We ran r2SCAN+rVV10 on K2UPuTe4 (space group P2/m) and found that its μ_0M is 0.32 T and its degree of spin polarisation at the Fermi energy is 100 %.
When AgF6NiRu (space group P-31c) is calculated with r2SCAN+U, the μ_0M is 0.28 T.
We ran r2SCAN meta-GGA on SbTi5 (space group P-62m) and found that its μ_0M is 0.004 T and its degree of spin polarisation at the Fermi energy is -9 %.
We ran r2SCAN meta-GGA on Fr3NbF7 (space group Cm) and found that its μ_0M is 0.045 T.
We ran r2SCAN meta-GGA on CuHfSc (space group P4/nmm) and found that its μ_0M is 0.17 T and its degree of spin polarisation at the Fermi energy is -18 %.
We ran r2SCAN+U+rVV10 on Br6KMnSr (space group P-31c) and found that its μ_0M is 0.15 T and its degree of spin polarisation at the Fermi energy is 100 %.
When Sb2SiY4 (space group I-42d) is calculated with r2SCAN+rVV10, the μ_0M is 0.12 T and the degree of spin polarisation at the Fermi energy is 33 %.
When CeCl5Na2 (space group Cmcm) is calculated with r2SCAN+U, the μ_0M is 0.046 T.
When Br6Cs2GaNp (space group C2/m) is calculated with r2SCAN+rVV10, the μ_0M is 0.12 T.
We ran r2SCAN+U+rVV10 on AgCl6MnTl2 (space group I4/m) and found that its μ_0M is 0.19 T and its degree of spin polarisation at the Fermi energy is 100 %.
We ran r2SCAN+U on Mn2Ti2O7 (space group C2/m) and found that its μ_0M is 0.68 T.
We ran r2SCAN meta-GGA on Ni2Pt (space group Pnma) and found that its μ_0M is 0.65 T and its degree of spin polarisation at the Fermi energy is -79 %.
We ran r2SCAN+U+rVV10 on Cs3NaCr2Br9 (space group P-3m1) and found that its μ_0M is 0.18 T.
We ran r2SCAN+U+rVV10 on Ag2Cl9K3V (space group P-3m1) and found that its μ_0M is 0.092 T and its degree of spin polarisation at the Fermi energy is -94 %.
When PuSe4Tl4 (space group C2/m) is calculated with r2SCAN+rVV10, the μ_0M is 0.17 T.
We ran r2SCAN meta-GGA on Fe4NbNi (space group F-43m) and found that its μ_0M is 1.39 T and its degree of spin polarisation at the Fermi energy is -25 %.